With DD-PBE0 on HSE06 geometries, we obtain for the germanium-silicon pair (GeZr–SiZr) in monoclinic ZrO2 in P2_1/c, no. 14 (charge +1, spin 1/2, about C1 symmetry, nucleus: Zr with 7 O at 2.04 to 2.27 Å, 2.25 Å from the atom with the most spin) (remark: the isotropic part is numerically unsure by about 3 MHz; the isotropic part lacks core polarization) a ⁹¹Zr isotropic hyperfine coupling constant of 5.39 MHz.